DFT results

| Formula | System | Theory | Remark | Log10 of the Eyring rate per bond in s⁻¹ (80 °C, 1 mol/L of etchant) | Log10 of the Eyring rate per bond in s⁻¹ (160 °C, 1 mol/L of etchant) |
|---|---|---|---|---|---|
| the aqueous cleavage of the Si-N bond of Si(NH2)3-N(SiH3)2 (a cluster model of silicon nitride) by water (helped by H3PO4) | 3 further explicit waters, etchant at 1 mol/L, associative path | PBE0-D3(BJ)/SMD//B3LYP-D4 | this method missed its lab check; the change with temperature is unreliable; probably overstates the barrier, as another protonated group would leave first; ωB97M-V's Si-N barriers are far below those from measured etch rates | -0.8 | 1.9 |